Calculated properties

reaction Hf(N(CH3)2)4(NH)* → Hf(N(CH3)2)3(NH)* + N(CH3)2* on Hf/N-terminated HfN(100) / harmonic transition-state theory on r2SCAN+rVV10//rev-vdW-DF2 (remark: the same calculation in rev-vdW-DF2 missed its lab check on barriers) / lg(k_fwd/s⁻¹) at 200 °C 6.1 / lg(k_fwd/s⁻¹) at 300 °C 7.4 / lg(k_fwd/s⁻¹) at 400 °C 8.3 / log10 of the reverse rate constant in s⁻¹ at 300 °C, per site at unit coverages 2.2
(100) slab of the tetragonal P42/nmc polymorph of ZrO2 between short-circuited Ru(0001) capacitor plates, 8 cation planes thick, clamped to the polar phase's lattice, pseudocubic indices, fourfold axis in the plane along the polar phase's long axis, hcp Ru strained to fit the film, abrupt single-domain model / TASK on r2SCAN+rVV10 geometries (remark: not checked against measurements; the electrode is strained by up to 5.5%; the film's middle turned polar) / out-of-plane electric field strength in the film 1.5 MV/cm
θ-Al2O3 in C2/m, Hf–H defect pair (Hf_Al–H_i), charge -1, spin 1/2, on the Al site with 6 O at a mean 1.93 Å, about Cs symmetry, nucleus: H with 2 Al at 1.77 Å and 1 Hf at 1.96 Å, part of the defect, 1.96 Å from the atom with the most spin / DD-PBE0 on HSE06 geometries / isotropic ¹H HFCC a_iso -26.2 MHz / ¹H anisotropic hyperfine constant b (A∥ = a + 2b) 7.94 MHz / N↑ − N↓ in the atom's Voronoi cell 0.109 electrons
aluminum substituted for indium near the interface of amorphous Al2O3 with the (001) face of bixbyite In2O3, in bixbyite In2O3, 1.1 Å from interface 1 / HISS (remark: one site in one model; involves a charge at which the stack's own anions bond to each other; the same calculation in HSE06 missed its lab check) / ε(+2/+1) relative to the valence band maximum of bixbyite In2O3 1.17 eV
aqueous cleavage of the Si-H bond of SiH(CH3)2-H (a cluster model of hydrogen-rich SiC or SiCO) by F⁻, 3 additional explicit water molecules, 1 M etchant, associative mechanism / DLPNO-CCSD(T)/CBS//B3LYP-D4 plus ωB97M-V/SMD solvation (remark: this method missed its lab check; the change with temperature is unreliable) / common logarithm of the transition-state theory (TST) rate per bond per second in 1 molar etchant at 80 °C -5.1
O vacancy close to the interface between SiO2 and 4H-SiC(1-100), 1.3 Å from interface 1 in a-SiO2, coordinated by 2 Si / DFT (r2SCAN) (remark: one site in one model; one charge is only metastable; its rebonding leaves an atom further out short of a bond; not converged with the cell's size; the same calculation in HSE06 missed its lab check) / ε(+2/0) − E_VBM, 4H-SiC -0.61 eV
monoclinic HfO2 in P21/c, Lu on Hf's site next to Sn on Hf's site, charge 0, spin 1/2, about C1 symmetry, nucleus: O with 3 Hf at 2.04 to 2.13 Å, 2.79 Å from the atom with the most spin / r2SCAN on HSE06 geometries / ¹⁷O nuclear quadrupole coupling e²Qq/h 0.60 MHz / N↑ − N↓ in the atom's Voronoi cell 0.026 electrons
reaction Ir(MeCp)(cod)* → Ir(cyclo[CCH2CH2CHCHCH2CH2CH])(MeCp)* + H* on Ir(111) precovered with 5.0 O per nm², 1.61 nm² cell, cod: 1,5-cyclooctadiene / rev-vdW-DF2 (remark: this method missed its lab check on clean surfaces' barriers) / ETS − EIS, with the adsorbed reactant as initial state 0.93 eV
H-terminated Si(110) (one H per surface Si atom), one impact of a neutral 25 eV Ar atom, incidence normal to the surface, impact site 0.1 Å from the uppermost Si atom, passing 0.91 Å from H sitting 1.2 Å above the top and 0.10 Å from Si sitting at the top, target at 0 K, depths relative to the host's topmost atom, positive down / r2SCAN molecular dynamics (remark: one trajectory, not a mean) / kinetic energy (KE) of the bombarding particle after 58.4 fs 0.42 eV / kinetic energy (KE) of the bombarding particle after 92 fs 0.83 eV / kinetic energy (KE) of the bombarding particle after 153.1 fs 0.67 eV / kinetic energy (KE) of the bombarding particle after 189.8 fs 0.52 eV / kinetic energy (KE) of the bombarding particle after 227.1 fs 0.64 eV / kinetic energy (KE) of the bombarding particle after 292.1 fs 0.80 eV
zinc blende Si0.5Ge0.5, P–Sb defect pair (P_Ge–Sb_Si), an ordered alloy, charge 0, atom: Ge with 3 Si at 2.37 to 2.39 Å and 1 Sb at 2.62 Å, 2.6 Å from the defect / DFT (r2SCAN) / ground-state Bader charge of Ge -0.33 e / Ge Bader charge variation ΔQ with respect to the perfect lattice 0.02 e
wurtzite AlN in P63mc, Y on Al's site next to interstitial N, charge +2, spin 1/2, about C1 symmetry, nucleus: Al with 4 N at 1.83 to 2.00 Å, 2.49 Å from the atom with the most spin / DD-PBE0 on HSE06 geometries / ²⁷Al quadrupolar coupling constant 22.6 MHz / N↑ − N↓ in the atom's Voronoi cell 0.018 electrons
gaseous V(NtBu)H3, name: (tert-butylimido)trihydridovanadium / r2SCAN-D4//ωB97X-D3(BJ) (remark: not checked against measurements) / EA (vertical) 0.85 eV / EA (adiabatic) 1.51 eV / vertical photodetachment energy of the anion 1.89 eV
adsorbate-free Al(111), surface Al atom (bonded to 9 Al, and to N of the adsorbate; 0.2 Å above the adsorbate-free surface's top heavy atom; one of 2 alike) beside the adsorbed product of the step N2H4 → NH2* + NH2* (N2H4 dissociates at its N-N bond), 0.91 nm⁻² coverage / r2SCAN+rVV10 (remark: the product may have lower forms) / shortest Al–Al bond 2.79 Å / d_max(Al–Al) 2.97 Å / Al–N(ads) bond length 1.99 Å
rutile GeO2, Si–vacancy defect pair (Si_Ge–V_O), charge +1, spin 1/2, about C2v symmetry, nucleus: O with 1 Si at 1.76 Å and 2 Ge at 1.91 to 1.98 Å, 3.37 Å from the atom with the most spin, mean of 4 alike / r2SCAN on HSE06 geometries (remark: this charge is never the stable one) / ¹⁷O nuclear quadrupole coupling e²Qq/h 6.39 MHz / N↑ − N↓ in the atom's Voronoi cell 0.013 electrons
amorphous In-Ga-O with In:Ga = 1:2, O atom (bonded to 1 In and 2 Ga; 3.34 Å from the defect) (the lower in coupling of 2 such) at an O vacancy (charge 0; the missing O was bonded to 3 In and 1 Ga; nearest metals In at 1.7 Å, Ga at 2.1 Å, In at 2.3 Å, In at 2.4 Å and Ga at 3.0 Å) / HSE06 on r2SCAN geometries (remark: such values missed their lab check; a learned potential made the glass; the sign means little, as η is near 1) / ¹⁷O quadrupole coupling C_Q (eQV_zz/h) -3.29 MHz
hexagonal La2O3, Si–H defect pair (Si_La–H_i), charge +1, spin 1/2, about C1 symmetry, nucleus: La with 7 O at 2.40 to 2.85 Å, 3.84 Å from the atom with the most spin / r2SCAN on HSE06 geometries (remark: this charge is never the stable one; probably depends on the cell's size) / N↑ − N↓ in the atom's Voronoi cell 0.131 electrons
WN in Pm-3m, sulfur trapped by the nitrogen vacancy / RPBE on rescaled r2SCAN geometries (remark: not checked against measurements; the lowest interstitial has a host atom off its site, which may take a high barrier to reach; in the undisturbed crystal it would dissolve less, bind to vacancies more strongly and perhaps move faster) / log10 of the vacancy concentration per host atom required to trap 50% of the S at 100 °C -45.2 / log10 of the vacancy concentration per host atom required to trap 50% of the S at 400 °C -24.9 / log10 of the vacancy concentration per host atom required to trap 50% of the S at 800 °C -15.5
amorphous Ga-Zn-O with Ga:Zn = 5:1, O atom (bonded to 3 Ga at 1.87 to 1.94 Å), non-defective cell, melt-quench realization 7 / HSE06 on r2SCAN geometries (remark: such values missed their lab check; a learned potential made the glass) / ¹⁷O quadrupole coupling C_Q (eQV_zz/h) 5.02 MHz
α-cristobalite SiO2(101) with 4.9 single silanols per nm², reaction O-Cu(hfac)* + H2 → O-CuH* + Hhfac (co-reactant's ligand exchange; following O-H* + Cu(hfac)2 → O-Cu(hfac)* + Hhfac; the grafted Cu is bonded to one O of the surface), 1.63 nm² cell / transition-state theory on RPBE//r2SCAN+rVV10 (remark: r2SCAN+rVV10 missed its lab check on barriers) / log10 of the reaction rate per free site in s⁻¹ from the gas at 1 Torr and 100 °C -11.9 / log10 of the reaction rate per free site in s⁻¹ from the gas at 1 Torr and 200 °C -8.6 / log10 of the reaction rate per free site in s⁻¹ from the gas at 1 Torr and 300 °C -6.4 / log10 of the reaction rate per free site in s⁻¹ from the gas at 1 Torr and 400 °C -4.9
amorphous Ga-Zn-O with Ga:Zn = 1:1, O atom (bonded to 2 Ga and 1 Zn; 3.03 Å from the defect) at interstitial H (charge -1; as H on metal; nearest metals Ga at 1.6 Å, Zn at 2.1 Å, Ga at 2.9 Å, Zn at 3.0 Å and Zn at 3.3 Å) / DFT (r2SCAN) (remark: such values missed their lab check; a learned potential made the glass; usually not the lowest form at this charge) / ¹⁷O quadrupole coupling C_Q (eQV_zz/h) 4.97 MHz / quadrupolar asymmetry parameter ηQ 0.29
a Si dangling bond (backed by three Si) with B in place of the Si near the interface of SiO2 on Si0.75Ge0.25(001) strained to Si, 0.8 Å into the Si0.75Ge0.25 from interface 2 / hybrid DFT (HSE06) (remark: one site in one model; not checked against measurements) / passivation reaction energy (negative if exothermic) exchanging atoms with α-rhombohedral B and Si (Fermi level at mid-gap of Si0.75Ge0.25) 0.81 eV
amorphous multicomponent oxide with In, Ga and Zn cations in a mole ratio of 2:1:1, O atom (bonded to 2 In and 1 Ga; 2.59 Å from the defect) at two interstitial H from a split H2 (charge 0; as one H on metal and a hydroxyl; the metals nearest to either H are In at 1.7 Å, Zn at 2.5 Å, Ga at 2.6 Å, In at 2.6 Å and Ga at 3.0 Å) / LAK on r2SCAN geometries (remark: such values missed their lab check; a learned potential made the glass; the structure isn't a minimum in HSE06) / ¹⁷O quadrupole coupling C_Q (eQV_zz/h) 3.91 MHz
protolysis reaction AlF3(g) + CH3C(O)OH(g) → Al(CH3C(O)O)F2(g) + HF(g) / ωB97X-D3(BJ) / entropy of reaction at 298 K and 1 bar -28.3 J/(mol K) / zero-point energy difference (products minus reactants) -6.3 kJ mol⁻¹
the gas-phase protolysis GeCl3F + HF → GeCl2F2 + HCl / r2SCAN-D4//ωB97X-D3(BJ) / enthalpy change of the reaction at 298 K 0.4 kJ mol⁻¹
monoclinic (P21/c) Hf0.5Zr0.5O2 with Si on 3.12% of the cation sites and Ce on 3.12% of the cation sites, stress-free, one quasi-random Hf15Zr15SiCeO64 cell / r2SCAN+rVV10 / mean Bader net atomic charge on silicon 3.28 e / mean Bader net atomic charge on hafnium 2.72 e / mean Bader net atomic charge on zirconium 2.68 e / mean Bader net atomic charge on cerium 2.41 e / mean Bader net atomic charge on oxygen -1.36 e
Ag in Fm-3m, Cu solute / PBEsol on r2SCAN geometries (remark: the same calculation in r2SCAN missed its lab check on differences between solutes) / equilibrium activation energy for diffusion by the vacancy mechanism, relative to its most stable site 1.69 eV
Si DB with Si_2O backbonding near the Al2O3/Si(001) interface, 0.6 Å into the Si from interface 1, the upper (001) face of Si against Al2O3, total charge +1, reaction: Si-H → bare Si + H in a nearby bond / hybrid DFT (HSE06) (remark: one path at one site in one model; this method missed its lab check) / ETS − EFS 0.73 eV
gas-phase protonolysis TS for GeH(OCH3)3 + CH3OH → Ge(OCH3)4 + H2, along the singlet reaction coordinate / ωB97X-D3(BJ) / breaking Ge–H bond length 1.88 Å / MBO(Ge–H) for the breaking bond 0.46 / breaking H–O bond length 1.19 Å / MBO(H–O) for the breaking bond 0.45 / r(Ge–O) for the bond being formed 1.94 Å / Mayer's bond order for the nascent germanium-oxygen bond 0.61
Ge4SeS3 in P-1, Ta on Ge's site, an ordered alloy, on the 2i site with 3 S neighbours at a mean 2.44 Å / r2SCAN+rVV10 with HSE06 band edges (remark: such peaks were too low in GaN) / PL peak position for radiative electron capture by the +1 charge state 0.72 eV
the aqueous conversion of [Pb(H3SiO4)2(H2O)2] (distorted seesaw, singlet, ligand bound by 2 O, protonated at O ×6) to [Pb(H3SiO4)(H4SiO4)(OH)(H2O)] (seesaw, singlet, ligand bound by 1 O and 1 OH, protonated at O ×6 and coordinated O), balanced by liquid water; ligand, in any protonation state: silicate / r2SCAN-D4/SMD//B3LYP-D4 with no outer waters (remark: not checked against measurements) / standard Gibbs energy difference (products − reactants) at 25 °C 4.4 kJ mol⁻¹
SiH4* → SiH3* + H* on W-precovered, Si-terminated tetragonal WSi2(112) (18.5 W/nm²), in-plane cell area 1.24 nm² / rev-vdW-DF2 (remark: this method missed its lab check on clean surfaces' barriers; the surface itself rearranges; the layer rearranges into a higher form than its reference, and a lower one may exist; the layer is metastable; only an estimate, as no saddle converged) / ETS relative to the gas-phase reactant -2.36 eV
amorphous multicomponent oxide with In, Ga and Zn cations in a mole ratio of 2:3:1, In atom (with a share of the trapped electrons; neighbours O at 2.11, 2.21, 2.23, 2.37 and 2.38 Å; nearest metal In at 2.80 Å; 4.42 Å from the defect) at an O vacancy holding one H (charge -1; as H on metal; the missing O was bonded to 3 In and 1 Ga; nearest metals Ga at 2.0 Å, In at 2.3 Å, In at 2.3 Å, In at 2.4 Å and Ga at 2.8 Å) / DFT (r2SCAN) (remark: such values missed their lab check, which had only other elements; a learned potential made the glass; it may ionize in a larger cell; metals trap two of the electrons, and in HSE06 such forms are almost never as stable as charge +1; includes a lasting rearrangement of the glass) / ¹¹⁵In quadrupolar coupling constant C_Q -328 MHz / quadrupolar asymmetry parameter ηQ 0.28